monoclinic Ti3NbO8(100) surface in P2/m, no. 10, terminated by half a plane of O, with half a plane of Ti, half a plane of O and O beneath; r2SCAN+U; electron work function: 4.9 eV
tetragonal MgCdSn2As4 in I-4, no. 82, H interstitial defect (H(i)), in the growth environment that most promotes this defect; r2SCAN+rVV10 with HSE06 band edges; defect formation energy of the +1 charge state for E_F at the valence band edge: 0.83 eV; defect formation energy of the 0 charge state for E_F at the valence band edge: 1.67 eV; defect formation energy of the -1 charge state for E_F at the valence band edge: 2.70 eV
eskolaite (Cr2O3), (01-12) facet, O-terminated, with Cr beneath, from the bulk band edges; r2SCAN+U; ionisation energy: 5.8 eV
CaIn2 in P63/mmc, neutral Ca vacancy, Ca-rich; r2SCAN; formation enthalpy: 1.8 eV
monoclinic Li2B6O9F2 in Cc, no. 9, native F interstitial (F(i)), in the growth environment that most promotes this defect; r2SCAN with HSE06 band edges; defect formation energy at mid-gap: 0.33 eV
Lu2Mo3O12 in Pbcn, Ce on Lu's site; r2SCAN with HSE06 band edges; ε(0/+) − E_v: 3.17 eV; donor ionization energy (0/+): 2.31 eV
orthorhombic W3O7(PO4) in P2_12_12_1, no. 19; r2SCAN; P–O nearest-neighbor distance: 1.52 Å; W–O nearest-neighbor distance: 1.82 Å
orthorhombic LaInO3, vacant O site (Va(O)), crystallographic site 4c, frac. coords. [0.46, 0.25, 0.61]; r2SCAN with HSE06 band edges (remark: further charges may be stable); emission FWHM at room temperature for hole capture in charge state +1: 0.57 eV
trigonal LiCaYBr6 in P-31c, no. 163, substitutional Zr impurity at the Y site (Zr(Y)); DD-RSH-CAM; ε(0/+) − E_v: 3.73 eV; donor ionization energy (0/+): 3.04 eV; acceptor ionization energy (-/0): 5.30 eV; E_c − ε(-/0): 1.48 eV
trigonal Y6MnGe2S14(10-10) surface in P3, no. 143, S-terminated, with S and Y beneath; r2SCAN; mean surface energy γ: 0.68 J/m2; height of occupied surface states above the valence-band maximum (VBM): 0.21 eV; mean direction-averaged surface stress (tensile positive): 1.3 N/m
orthorhombic BaCaGa4O8 in Imm2, no. 44, neutral vacant Ga site (Va(Ga)), Ga-rich conditions; r2SCAN; defect formation energy without geometry optimisation: 10.19 eV; ΔM_tot: 1 Bohr magnetons
ZnO, vacancy-N pair (Va(O)–N(O)); HSE06 (remark: shallow levels aren't counted); highest stable q: 2 e; lowest stable net charge: -1 e
hexagonal ZrPtGa(10-10) surface in P-62c, no. 190, terminated by 2 Ga, with 2 Pt beneath; r2SCAN; electron work function: 4.7 eV
Cs3SbO3 in P213, (100) surface, ending in O over Cs, SbO and O, from the bulk band edges; r2SCAN+rVV10; ionisation energy: 4.4 eV
La0.5Y0.5CoO3 in Pnma, no. 62, random mixed crystal; HSE06; calculated band gap E_g: 2.8 eV
monoclinic SrVI4 in C2/m, no. 12; HSE06; calculated monolayer energy gap: 3.83 eV